Computed values

When a C atom (in C4H4S; bonded to H and 2 C, and to Ru of the surface; one of 2 alike) of reacted thiophene (rearranged) on clean (0001) surface of ruthenium (coverage 0.99 per nm²) is calculated with r2SCAN on r2SCAN+rVV10 geometries (remark: other products may be lower), the ground-state q<sub>Bader</sub>(C) is -0.07 e, the final-state Bader charge of C, including the core-hole charge is -1.20 e, the increase in the adsorbate's Bader electron population with the core hole (an overestimate of the charge transfer) is 0.88 and the range (max − min) of C 1s shifts over like atoms in the initial-state approximation is 0.34 eV.
We ran r2SCAN+rVV10 on orthorhombic Pca2₁ HfO<sub>2</sub> ((111) film at -2% biaxial strain, single domain, axis 1 the long one and 3 along the polarization as counted from fluorite) (remark: not checked against measurements) and found that its elastic stiffness coefficient c11 (Voigt notation) is 465 GPa, its elastic stiffness coefficient c22 (Voigt notation) is 436 GPa, its elastic stiffness coefficient c33 (Voigt notation) is 411 GPa, its elastic stiffness coefficient c23 (Voigt notation) is 146 GPa, its elastic stiffness coefficient c13 (Voigt notation) is 145 GPa and its elastic stiffness coefficient c12 (Voigt notation) is 192 GPa.
We ran r2SCAN+rVV10 on the reaction MoOF4 → MoF4* + O* at a full inhibitor layer of butanethiol (bound by BuSH → C4H9* + S* + ½ H2; 2.7 per nm²), less one molecule per cell, on bare tungsten(110) (1.48 nm² cell) (remark: not checked against measurements) and found that its apparent barrier (transition state vs. separated reactants) is -4.00 eV, its activation energy from the adsorbed state is 0.06 eV, its shift of the transition-state energy by the inhibitor, inhibited less uninhibited surface, each at its best site is 0.27 eV and its reaction energy from the separated reactants to the adsorbed products is -4.25 eV.
We ran a collision-limit estimate on ωB97M-V//PBE0-D3(BJ) on the gas-phase reaction Ni(vtms)(CO)3 → Ni(CO)3 + SiMe3(vinyl) (vtms: vinyltrimethylsilane) (remark: not checked against measurements; unsure, as CCSD(T) disagrees) and found that its upper bound on log10(k∞/s⁻¹) at 200 °C is 11.3 and its upper bound on log10(k∞/s⁻¹) at 300 °C is 12.7.
We ran r2SCAN ΔSCF on r2SCAN+rVV10 geometries on a surface Al atom (bonded to 6 Ni and 4 Al; level with the surface's top heavy atom; one of 8 alike) of bare NiAl(110) surface (remark: its lab check passed, but had no case like this) and found that its aluminum 2p3/2 core-electron binding energy shift (ΔCEBE) from the same level in the substrate is -0.17 eV, its Al 2p3/2 initial-state shift vs. the substrate line is 0.13 eV and its ΔBE_final(Al 2p3/2) vs. substrate peak is -0.30 eV.
When the Si<sub>Al</sub> defect in ordered Sc<sub>0.125</sub>Al<sub>0.875</sub>N [Cm, monoclinic] (an ordered alloy, on the 4b site with 4 N neighbours at a mean 1.89 Å) is calculated with HSE06 hybrid DFT, the shortest Si–N bond length, q = 0 is 1.77 angstrom, the Si displacement from the ideal lattice site, charge state 0 is 0.15 angstrom, the shortest Si–N bond length, q = -1 is 1.84 angstrom and the Si displacement from the ideal lattice site, charge state -1 is 0.40 angstrom.
When the gas-phase dissociative electron attachment e⁻ + i-C3F7OCH3 → CH3OCFCF3 + CF3⁻ (parent molecule: heptafluoroisopropyl methyl ether) is calculated with r2SCAN-D4//ωB97X-D3(BJ) (remark: not checked against measurements), the thermochemical threshold at 0 K is 1.92 eV.
When GaEt3 adsorbed on bare anatase TiO2(101) (coverage 0.86 per nm², intact) is calculated with HSE06-D3//r2SCAN+rVV10 (remark: not checked against measurements), the E<sub>ad</sub> (negative values indicate attraction to the surface) is -1.57 eV.
When an O atom (bonded to 1 Ga and 2 Zn; to 2 Ga and 1 Zn without the defect; 3.53 Å from the defect) at an O vacancy (charge 0; the missing O was bonded to 2 Ga and 1 Zn; nearest metals Ga at 1.4 Å, Ga at 1.4 Å, Zn at 2.1 Å, In at 3.1 Å and Zn at 3.2 Å) in a-InGaZnO (In:Ga:Zn = 1:1:2) is calculated with LAK on r2SCAN geometries (remark: such values missed their lab check; a learned potential made the glass), the ¹⁷O C_Q is -3.92 MHz.
When a surface Ru atom (bonded to 6 Al and 4 Ru, and to Cl of the adsorbate; 0.2 Å above the adsorbate-free surface's top heavy atom; one of 4 alike) beside intact adsorbed TaCl5 on bare RuAl(110) (coverage 1.00 per nm²) is calculated with r2SCAN+rVV10 (remark: at best metastable, as a reacted form is lower), the min. Ru-Al bond distance is 2.55 angstrom, the largest bonded Ru–Al distance is 2.69 angstrom, the smallest bond length d(Ru–Ru) is 2.99 angstrom, the largest bond length d(Ru–Ru) is 3.12 angstrom and the Ru–Cl bond length to the adsorbate is 2.40 angstrom.
When the reaction Si-C + HCl → Si-Cl + H-C of one molecule with one Si-C bond in organosilicate glass (SiCOH) with CH2 as a quarter of its bridges (modelled as Si32C16O48H32) (at one 1.85 Å bond picked as typical, with the attacked Si bonded to 2 O and 2 C, and the leaving C to 2 H and 2 Si at angles of 110°, 110° and 111° to the bond) is calculated with r2SCAN on r2SCAN+rVV10 geometries (remark: the same calculation in r2SCAN+rVV10 missed its lab check on reaction energies; the glass is a bond-switching model), the product-state energy with the free molecule plus empty glass as the zero of energy (negative = more stable) is 0.14 eV.
We ran r2SCAN meta-GGA on am-Ni<sub>60</sub>Nb<sub>40</sub> (without spin, neighbours within 0.45 Å of the summed covalent radii) (remark: a learned potential made the glass) and found that its mean Nb-Nb distance is 3.10 angstrom, its average first-shell Nb-Ni distance is 2.71 angstrom and its mean Ni-Ni distance is 2.53 angstrom.